Calculated properties

[LAK] Sn2SSe (R-3m), R-3m order with 25% unlike pairs (remark: doubtful: it includes the strain energy of another functional's geometry): E − E(R-3m order, 12% unlike pairs) = 0.106 meV atom⁻¹